compound; system; theory; remark; result
amorphous oxide with a metal composition of In:Ga:Zn = 1:3:6; "Zn atom (bonded to 3 O; 2.52 Å from the defect) at interstitial H (charge -1; as a hydroxyl; nearest metals Zn at 2.4 Å, Zn at 2.5 Å, Ga at 2.8 Å, Ga at 2.9 Å and Zn at 2.9 Å)"; LAK on r2SCAN geometries; "such values missed their lab check; a learned potential made the glass; it may ionize in a larger cell; metals trap two of the electrons, and in HSE06 such forms are almost never as stable as charge +1"; C_Q (e²qQ/h) of ⁶⁷Zn -21.6 MHz
amorphous oxide with a metal composition of In:Ga:Zn = 1:1:2; "Zn atom (bonded to 4 O; 3.35 Å from the defect) at an O vacancy (charge +2; the missing O was bonded to 2 Ga and 1 Zn; nearest metals Ga at 1.7 Å, Zn at 1.9 Å, Ga at 1.9 Å, Zn at 3.3 Å and In at 3.3 Å)"; HSE06 on r2SCAN geometries; "such values missed their lab check; a learned potential made the glass; the structure isn't a minimum in HSE06; includes a lasting rearrangement of the glass"; C_Q (e²qQ/h) of ⁶⁷Zn 29.9 MHz
non-crystalline InGaZnO₄; "Zn atom (bonded to 5 O; 3.94 Å from the defect) at an O vacancy (charge 0; the missing O was bonded to 2 In and 1 Zn; nearest metals In at 1.8 Å, In at 1.8 Å, Zn at 2.9 Å, Zn at 3.4 Å and Ga at 3.6 Å)"; LAK on r2SCAN geometries; "such values missed their lab check; a learned potential made the glass"; C_Q (e²qQ/h) of ⁶⁷Zn -18.7 MHz
amorphous In-Ga-Zn oxide (In:Ga:Zn = 4:1:1); Zn atom (bonded to 5 O at 1.93 to 2.31 Å), defect-free, quenched sample 1; LAK on r2SCAN geometries; "such values missed their lab check; a learned potential made the glass"; C_Q (e²qQ/h) of ⁶⁷Zn -20.7 MHz
gallium zinc oxide (amorphous, 1 Ga per 2 Zn); "Zn atom (bonded to 4 O; 2.45 Å from the defect) at an O vacancy holding one H (charge +1; as H on metal; the missing O was bonded to 2 Ga and 2 Zn; nearest metals Ga at 1.7 Å, Zn at 2.5 Å, Zn at 2.7 Å, Zn at 3.4 Å and Ga at 3.6 Å)"; HSE06 on r2SCAN geometries; "such values missed their lab check; a learned potential made the glass; includes a lasting rearrangement of the glass"; C_Q (e²qQ/h) of ⁶⁷Zn 23.7 MHz
amorphous In-Ga-Zn oxide (In:Ga:Zn = 3:1:2); "Zn atom (bonded to 6 O; 3.42 Å from the defect) at interstitial H (charge +1; as a hydroxyl; nearest metals Zn at 2.5 Å, In at 2.7 Å, Ga at 2.8 Å, Ga at 3.0 Å and In at 3.1 Å)"; LAK on r2SCAN geometries; "such values missed their lab check; a learned potential made the glass; the structure isn't a minimum in HSE06"; C_Q (e²qQ/h) of ⁶⁷Zn 16.1 MHz
amorphous oxide with a metal composition of In:Ga:Zn = 1:3:2; Zn atom (bonded to 4 O at 1.91 to 2.02 Å), undefected host, quenched structure no. 4; LAK on r2SCAN geometries; "such values missed their lab check; a learned potential made the glass"; C_Q (e²qQ/h) of ⁶⁷Zn -22.0 MHz
amorphous oxide with a metal composition of In:Ga:Zn = 1:4:1; Zn atom (bonded to 4 O at 1.92 to 2.28 Å), undefected host, quenched structure no. 1; LAK on r2SCAN geometries; "such values missed their lab check; a learned potential made the glass"; C_Q (e²qQ/h) of ⁶⁷Zn 34.2 MHz
indium zinc oxide (amorphous, 1 In per 1 Zn); "Zn atom (bonded to 4 O; 2.47 Å from the defect) at interstitial H (charge +1; as a hydroxyl; nearest metals Zn at 2.3 Å, Zn at 2.5 Å, In at 2.6 Å, Zn at 2.9 Å and In at 2.9 Å)"; HSE06 on r2SCAN geometries; "such values missed their lab check; a learned potential made the glass"; C_Q (e²qQ/h) of ⁶⁷Zn 23.5 MHz
amorphous In-Ga-Zn oxide (In:Ga:Zn = 10:1:1); "Zn atom (bonded to 4 O; 2.57 Å from the defect) at interstitial H (charge -1; as a hydroxyl; nearest metals In at 2.6 Å, Zn at 2.6 Å, In at 2.7 Å, In at 2.8 Å and Zn at 2.9 Å)"; LAK on r2SCAN geometries; "such values missed their lab check; a learned potential made the glass; it may ionize in a larger cell; metals trap two of the electrons, and in HSE06 such forms are almost never as stable as charge +1"; C_Q (e²qQ/h) of ⁶⁷Zn -17.6 MHz
amorphous oxide with a metal composition of In:Ga:Zn = 1:1:4; "Zn atom (bonded to 4 O; 2.50 Å from the defect) at interstitial H (charge +1; as a hydroxyl; nearest metals Zn at 2.5 Å, Zn at 2.5 Å, Zn at 2.6 Å, Zn at 2.7 Å and Ga at 3.2 Å)"; LAK on r2SCAN geometries; "such values missed their lab check; a learned potential made the glass"; C_Q (e²qQ/h) of ⁶⁷Zn -16.0 MHz
gallium zinc oxide (amorphous, 1 Ga per 5 Zn); "Zn atom (bonded to 4 O; 3.98 Å from the defect) at an O vacancy holding one H (charge +1; as H on metal; the missing O was bonded to 4 Zn; nearest metals Zn at 1.7 Å, Zn at 2.1 Å, Zn at 2.7 Å, Zn at 2.7 Å and Ga at 3.2 Å)"; HSE06 on r2SCAN geometries; "such values missed their lab check; a learned potential made the glass"; C_Q (e²qQ/h) of ⁶⁷Zn 31.9 MHz
gallium zinc oxide (amorphous, 2 Ga per 1 Zn); "Zn atom (bonded to 4 O; 2.60 Å from the defect) at interstitial H (charge -1; as a hydroxyl; nearest metals Zn at 2.6 Å, Zn at 2.6 Å, Zn at 2.6 Å, Zn at 2.7 Å and Zn at 2.7 Å)"; HSE06 on r2SCAN geometries; "such values missed their lab check; a learned potential made the glass; metals trap two of the electrons, and in HSE06 such forms are almost never as stable as charge +1; includes a lasting rearrangement of the glass"; C_Q (e²qQ/h) of ⁶⁷Zn -37.4 MHz
amorphous oxide with a metal composition of In:Ga:Zn = 2:1:3; "Zn atom (bonded to 4 O and 1 H; to 4 O without the defect; 2.04 Å from the defect) at an O vacancy holding two H (charge 0; as two H on metals; the missing O was bonded to 1 In and 2 Zn; nearest metals Zn at 2.2 Å, In at 2.2 Å, Zn at 2.4 Å, In at 2.9 Å and Zn at 3.2 Å)"; r2SCAN meta-GGA; "such values missed their lab check; a learned potential made the glass; the sign means little, as η is near 1"; "C_Q (e²qQ/h) of ⁶⁷Zn 15.7 MHz; asymmetry parameter η of the electric field gradient tensor 0.97"
amorphous oxide with a metal composition of In:Ga:Zn = 1:2:1; "Zn atom (bonded to 4 O; 2.60 Å from the defect) at interstitial H (charge -1; as H on metal; nearest metals Zn at 1.7 Å, Ga at 1.9 Å, Zn at 2.6 Å, Ga at 2.9 Å and In at 3.0 Å)"; HSE06 on r2SCAN geometries; "such values missed their lab check; a learned potential made the glass; usually not the lowest form at this charge; includes a lasting rearrangement of the glass"; C_Q (e²qQ/h) of ⁶⁷Zn 22.7 MHz
amorphous oxide with a metal composition of In:Ga:Zn = 4:2:3; "Zn atom (bonded to 4 O; 3.28 Å from the defect) at an O vacancy holding two H (charge 0; as two H on metals; the missing O was bonded to 3 In and 1 Zn; nearest metals Zn at 2.1 Å, In at 2.2 Å, In at 2.3 Å, In at 2.5 Å and Zn at 3.1 Å)"; r2SCAN meta-GGA; "such values missed their lab check; a learned potential made the glass"; "C_Q (e²qQ/h) of ⁶⁷Zn 15.5 MHz; asymmetry parameter η of the electric field gradient tensor 0.60"
amorphous Ga-Zn oxide (Ga:Zn = 1:1); "Zn atom (bonded to 4 O; 3.65 Å from the defect) (the higher in coupling of 2 such) at an O vacancy holding two H (charge +2; as one H on metal and a hydroxyl; the missing O was bonded to 2 Ga and 2 Zn; nearest metals Ga at 1.8 Å, Zn at 2.6 Å, Zn at 2.9 Å, Ga at 3.0 Å and Zn at 3.1 Å)"; LAK on r2SCAN geometries; "such values missed their lab check; a learned potential made the glass"; C_Q (e²qQ/h) of ⁶⁷Zn -10.6 MHz
amorphous In-Zn oxide (In:Zn = 1:5); "Zn atom (bonded to 5 O; 3.56 Å from the defect) at an O vacancy holding two H (charge 0; as two H on metals; the missing O was bonded to 1 In and 3 Zn; nearest metals Zn at 2.0 Å, Zn at 2.1 Å, In at 2.4 Å, Zn at 2.6 Å and Zn at 2.6 Å)"; LAK on r2SCAN geometries; "such values missed their lab check; a learned potential made the glass"; C_Q (e²qQ/h) of ⁶⁷Zn 19.4 MHz
indium zinc oxide (amorphous, 1 In per 3 Zn); Zn atom (bonded to 4 O at 1.89 to 2.22 Å), undefected host, quenched structure no. 4; r2SCAN meta-GGA; "such values missed their lab check; a learned potential made the glass"; "C_Q (e²qQ/h) of ⁶⁷Zn 35.2 MHz; asymmetry parameter η of the electric field gradient tensor 0.26"
indium zinc oxide (amorphous, 1 In per 2 Zn); Zn atom (bonded to 4 O at 1.96 to 2.00 Å) (the highest in coupling of 3 such), undefected host, quenched structure no. 1; r2SCAN with semicore states; "such values missed their lab check; a learned potential made the glass"; C_Q (e²qQ/h) of ⁶⁷Zn 23.3 MHz